Simulation summary

| formula | functional | remark | result |
|---|---|---|---|
| gas-phase reaction [LiMe]2 → 2 LiMe | PBE0-D3(BJ) | - | dissociation enthalpy at 298 K 191.8 kJ/mol; entropy of reaction, ΔS$_{rxn}$ (T = 298 K, P = 1 bar) 128 J/(mol K) |
| the gas-phase reaction [InCl2(OAc)]2 → 2 InCl2(OAc) | CCSD(T)//PBE0-D3(BJ) | not checked against measurements | dissociation enthalpy at 298 K 105.0 kJ/mol |